First-principles data

Crystal; System; Functional; Remark; Segregation energy from a substitutional site in bulk Al (negative if bound) [eV]
Si impurity at a Σ19 [11̄0](331) symmetric tilt GB in fcc Al; substituting on the most open Al site, one solute atom per 0.87 nm²; r2SCAN; this method missed its lab check; 0.06